Computed values

r2SCAN+rVV10 predicts that a free-standing (201) film of 8 cation layers cut from antipolar orthorhombic (Pbca) Hf0.5Zr0.5O2 (indexed on a 10.0 × 5.2 × 5.1 Å cell, Hf and Zr in alternate planes, with 3 H2O taken up on each face per 75 Å² cell) (remark: not checked against measurements; sensitive to the arrangement of H) has an effective co-ordination number of cation layer 7, counting inwards from the face whose vacuum level is higher of 6.8 and an effective co-ordination number of cation layer 8, counting inwards from the face whose vacuum level is higher of 5.7.